| compound | symmetry | case | functional | remark | excess energy over the bulk crystal (0 K) [eV/atom] | excess energy per nominal surface area (0 K) [J/m²] |
|---|---|---|---|---|---|---|
| tetragonal NbP (niobium phosphide) | I4₁md, No. 109 | unsupported 1.09-nm-thick nanosheet with (112) faces, made, 10 atomic layers thick, inequivalent surfaces, Nb termination on top | r²SCAN | not checked against measurements; magnetic here, unlike the bulk, perhaps spuriously | 0.395 | 2.15 |